Calculated properties

Task: estimate the r2SCAN result for InGaHfF6 (C2).
Answer: computed least direct gap with spin-orbit coupling 4.21 eV